Calculated properties

r2SCAN+rVV10 run on Bi2Ag3LiNa2 (P6/mmm) finished: formation energy = -0.02 eV per atom
r2SCAN+rVV10 run on Ti3K5O6F5 (P21/m), without spin polarization finished: formation energy = -3.14 eV per atom
r²SCAN run on CsTaO3 (Fd-3m) finished: formation energy = -2.78 eV per atom
r2SCAN+rVV10 run on cubic KClO4 finished: formation energy = -0.73 eV per atom [measured: KClO4 (orthorhombic, Pnma): formation enthalpy = -433.3 kJ/mol, or -0.7485 eV/atom (298 K)]
HSE06+D3 run on LiGe2P3 (Imm2) finished: formation energy = -0.21 eV per atom
r²SCAN run on SnGaCa (P63/mmc) finished: formation energy = -0.59 eV per atom
r²SCAN run on MgPtSi (Pnma) finished: formation energy = -0.77 eV per atom
r2SCAN+rVV10 run on CdNa4As2 (R-3m) finished: formation energy = -0.49 eV per atom
r²SCAN run on InTiNbN4 (Cmc21) finished: formation energy = -0.83 eV per atom
r2SCAN+rVV10 run on KGeBrCl2 (Pna21) finished: formation energy = -1.40 eV per atom
r2SCAN+rVV10 run on GaYTe2 (R-3m) finished: formation energy = -1.06 eV per atom
r2SCAN+rVV10 run on RbCdSbTe3 (Cmc21) finished: formation energy = -0.59 eV per atom
r²SCAN run on PbHgAu (F-43m) finished: formation energy = -0.06 eV per atom
r²SCAN run on HgSr2O2Cl2 (C2/m) finished: formation energy = -2.30 eV per atom
PBEsol run on HfTiCCl2 (P21/m) finished: formation energy = -1.52 eV per atom
r²SCAN run on Th4SbTe3 (Pm-3m) finished: formation energy = -1.15 eV per atom
r2SCAN+rVV10 run on PdTe3Se2 (P-3m1) finished: formation energy = -0.07 eV per atom
r2SCAN+rVV10 run on BaCdBi (P-6m2) finished: formation energy = -0.66 eV per atom
r²SCAN run on BiTlRb2O3 (R3m) finished: formation energy = -1.29 eV per atom
r2SCAN+D3 run on GaBaSiH (P-3m1) finished: formation energy = -0.54 eV per atom
r²SCAN run on SrN2H4 (I41/amd) finished: formation energy = -0.64 eV per atom [measured: formation enthalpy = -0.515 eV/atom (298 K)]
r²SCAN run on SnCuSc (F-43m) finished: formation energy = -0.61 eV per atom
r²SCAN run on Lu2PtZn (Fm-3m) finished: formation energy = -0.89 eV per atom
PBEsol run on CaMg2Pt (Pnma) finished: formation energy = -0.62 eV per atom
r2SCAN+rVV10 run on CuCsO2 (Cmcm) finished: formation energy = -1.16 eV per atom
r2SCAN+rVV10 run on AuIrLu2 (P4/mmm) finished: formation energy = -0.96 eV per atom
PBEsol run on AgCuPt2 (R-3m) finished: formation energy = -0.10 eV per atom
r²SCAN run on Th3PtCd5 (P-62m) finished: formation energy = -0.41 eV per atom
r²SCAN run on NbTiYO6 (P21/c) finished: formation energy = -3.39 eV per atom
r²SCAN run on Al4GaNi2Sc (I4/mmm) finished: formation energy = -0.59 eV per atom
r²SCAN run on Lu2PS (R-3m) finished: formation energy = -2.02 eV per atom
HSE06 run on AuCuS (Cmcm) finished: formation energy = -0.12 eV per atom